First-principles data

- vapor-phase oxidative addition (OA) step Rh(CH2CHCH2)(CO) + H2S → RhH(CH2CHCH2)(SH)(CO): transition-state theory with Eckart tunneling on CCSD(T)//ωB97X-D3(BJ) (remark: the same calculation in ωB97M-V missed its lab check on rates; in ωB97M-V at 300 °C it's limited by collisions, so only an upper bound; part of the path wasn't followed, so the barrier may be higher; overstated, as the saddle lies below the reactants; may be far slower at low pressure; its basis overbinds saddles with such heavy atoms, so the barrier is probably too low) log10 k at 100 °C (high-pressure limit, k in cm³ molecule⁻¹ s⁻¹) -9.4, log10 k at 200 °C (high-pressure limit, k in cm³ molecule⁻¹ s⁻¹) -9.3, log10 k at 300 °C (high-pressure limit, k in cm³ molecule⁻¹ s⁻¹) -9.3, log10 k at 400 °C (high-pressure limit, k in cm³ molecule⁻¹ s⁻¹) -9.3
- gas-phase oxidative addition Rh(EtCp) + HF → RhH(EtCp)F: transition-state theory with Eckart tunneling on CCSD(T)//ωB97X-D3(BJ) (remark: the same calculation in ωB97M-V missed its lab check on rates; needs a change of spin, so may be far slower; another path, which needs no crossing of spins, may set the rate; may be far slower at low pressure; its basis overbinds saddles with such heavy atoms, so the barrier is probably too low) log10(k∞/cm³ molecule⁻¹ s⁻¹) at 100 °C on the singlet surface -13.8, log10(k∞/cm³ molecule⁻¹ s⁻¹) at 200 °C on the singlet surface -13.8, log10(k∞/cm³ molecule⁻¹ s⁻¹) at 300 °C on the singlet surface -13.7, log10(k∞/cm³ molecule⁻¹ s⁻¹) at 400 °C on the singlet surface -13.6
- gas-phase ligand exchange between RhF6 and Zn(C2H5)2 to form Rh(C2H5)F5 and Zn(C2H5)F: transition-state theory with Eckart tunneling on r2SCAN-D4//ωB97X-D3(BJ) (remark: not checked against measurements; in ωB97M-V at 300 °C it's limited by collisions, so only an upper bound; overstated, as the saddle lies below the reactants; the pair may be trapped as a complex; another path may be far faster) log10 k at 100 °C (high-pressure limit, k in cm³ molecule⁻¹ s⁻¹) -9.6, log10 k at 200 °C (high-pressure limit, k in cm³ molecule⁻¹ s⁻¹) -9.6, log10 k at 300 °C (high-pressure limit, k in cm³ molecule⁻¹ s⁻¹) -9.5, log10 k at 400 °C (high-pressure limit, k in cm³ molecule⁻¹ s⁻¹) -9.5
- the gas-phase ligand exchange Rh(hfac)(CO)2 + SiH2Cl2 → RhCl(CO)2 + SiH2ClOC(CF3)(CHC(CF3)(O)), hfac: hexafluoroacetylacetonate: transition-state theory with Eckart tunneling on PBE0-D3(BJ)//ωB97X-D3(BJ) (remark: not checked against measurements; a lower saddle may exist) log10 k at 100 °C (high-pressure limit, k in cm³ molecule⁻¹ s⁻¹) -28.6, log10 k at 200 °C (high-pressure limit, k in cm³ molecule⁻¹ s⁻¹) -25.8, log10 k at 300 °C (high-pressure limit, k in cm³ molecule⁻¹ s⁻¹) -24.0, log10 k at 400 °C (high-pressure limit, k in cm³ molecule⁻¹ s⁻¹) -22.7